When an O vacancy with added S near the interface of amorphous HfO2 on amorphous In2O3 (0.6 Å into the amorphous In2O3 from interface 1) is calculated with DFT-r2SCAN (remark: one site in one model; the glass itself may hold the carrier; the passivant doesn't stay bonded at the defect; includes a wider rearrangement of the stack; the same calculation in HSE06 missed its lab check), the (+6/0) charge transition level above the VBM of amorphous In₂O₃ is 1.09 eV.